HSE06 ΔSCF on r²SCAN+rVV10 geometries predicts that an N atom (in C5H15N2Si; bonded to 2 C and Si) of the adsorbed product of the step O-H* + SiMe2(NMe2)2 → O-SiMe(NMe2)2* + CH4 on (101) surface of α-cristobalite SiO$_{2}$ with a single-silanol density of 4.9 nm⁻² (adsorbate coverage of 0.61 per nm²) (remark: not checked against measurements; the product may have lower forms) has a core-level N 1s binding-energy shift (relative to N bonded to 2 C and Si in gaseous SiMe2(NMe2)2) of 0.35 eV.
r²SCAN ΔSCF gives the vacancy–H complex ($\mathrm{V_{N}}$–$\mathrm{H_{i}}$) in beta-trisilicon tetranitride (space group P6$_{3}$/m) (charge -2, on the N site with 3 Si at 1.73 to 1.74 Å, atom: N with 3 Si at 1.69 to 1.95 Å, 2.5 Å from the defect) (remark: such values missed their lab check) a core-level N 1s binding-energy shift (relative to the same site in the perfect crystal) of -2.11 eV, a core-level N 1s binding-energy shift (relative to the mean over N's sites in the perfect crystal) of -2.01 eV, an initial-state part of the N 1s shift (relative to the same site in the perfect crystal) of -1.82 eV and a final-state (screening) part of the N 1s shift (relative to the same site in the perfect crystal) of -0.29 eV.